Calculated properties

compound	space group	method	result
tetragonal Pt12Zn3Ge	#123	r²SCAN	electrons per atom (filled shells, Ge 4p) 2.6; band centre from the Fermi level (filled shells, Ge 4p) -5.36 eV
monoclinic CsTlSnSe3	#12	r2SCAN+rVV10	mean electron mass 0.97 electron masses
tetragonal Zr2GeSiSe2	#115	r²SCAN	mean Bader charge (Zr) 1.73 e; mean Bader charge (Ge) -0.72 e; mean Bader charge (Si) -0.53 e; mean Bader charge (Se) -1.10 e
tetragonal CoRu3Ga4	#123	r²SCAN	energy of formation -0.3 eV per atom
triclinic C21H13CdNO4	#2	r2SCAN+rVV10	field gradient Vzz (N) -6.02 ×10²¹ V/m²; field gradient's asymmetry (N) 0.04; quadrupole coupling size (N) 2.98 MHz; highest NQR line (N) 2.26 MHz; field gradient Vzz (Cd) 9.87 ×10²¹ V/m²; field gradient's asymmetry (Cd) 0.78
cubic Ag8Se6S	#200	HSE06	theoretical least direct gap 0.80 eV; theoretical band gap with spin-orbit coupling 0.80 eV; theoretical least direct gap with spin-orbit coupling 0.80 eV
trigonal InGaThBr6	#163	r2SCAN+rVV10 shifted to the HSE06 gap	refractive index at 589 nm (across c) 2.11; refractive index at 589 nm (along c) 2.04
orthorhombic MnScInTe3	#63	r2SCAN+SOC	magnetic anisotropy constant 0.070 MJ/m³; magnetic anisotropy energy 0.076 meV per magnetic atom